Simulation summary

tetragonal LaRuIrB2 (I-4m2) by DFT (PBEsol) => bulk modulus B 135 GPa
trigonal TlCdSbCl6 (P312) by SCAN => hole conductivity effective mass (directional harmonic mean) 1.790 m₀
trigonal Ca2MgO3 (P-3m1), copper replacing magnesium, 1/4 substitution by DFT (PBEsol) => net spin magnetic moment per cell 1 Bohr magnetons, highest spin moment of any atom 0.569 Bohr magnetons
Zr3CoNi2Al3, (10-10) surface slab, thickness ≈ 12 Å, indices referred to the ordered cell, Pt substituted for the outermost Ni by TASK => electronic density of states near the Fermi level (within about 0.2 eV) 0.648 states/eV per atom
triclinic B4Te3SeS4 (P1) by rVV10 => electron band mass 0.23 m₀
monoclinic Mg2GaAl2 (P2/m) by DFT (PBEsol) => cell parameter a 4.544 Å, b 2.952 Å, lattice parameter c 7.267 Å, ρ 3.079 g/cc, average distance from each atom to its closest neighbor 2.803 Å, lattice angle β of the conventional cell 107.6 deg
Hf2TaNbC4 (R-3m), neutral C interstitial, 32-atom cell, from the pure elements by BEEF-vdW (remark: doubtful: it includes the strain energy of another functional's geometry) => formation energy E_f 4.56 eV
tetragonal Ag4Cu(100) (P4/nmm), thickness t = 4.3 Å by DFT (PBEsol) => average distance from each atom to its closest neighbor 2.646 Å, minimum nearest-neighbour distance 2.379 Å
orthorhombic FeCo3Ge (Cmcm) by DFT (PBEsol) => cell volume per atom 11.1 A^3/atom
MgTiTa2O8 (C2) by r²SCAN+D3(BJ) => calculated max. energy gap near EF 3.441 eV, calculated energy of the lowest unoccupied state relative to the highest occupied state 3.441 eV
MgSm2IrO6 (P21/c) by DFT (PBEsol) (remark: doubtful) => cell volume per atom 11.7 A^3/atom
monoclinic MnCu2Zn6 (C2/m) by hybrid DFT (HSE06) (remark: not the ground state) => electronic density of states near the Fermi level (within about 0.2 eV) 0.249 states/eV per atom, spin polarization near the Fermi level -24.76 %, highest spin moment of any atom 4.100 Bohr magnetons